Calculated properties

* bismuth ruthenium oxide (BiRuO5) (space group No. 2): r2SCAN+rVV10 computed least direct gap 0.13 eV
* sodium gallium molybdenum oxide (Na2GaMoO4) (space group No. 166): r2SCAN+U computed least direct gap 2.62 eV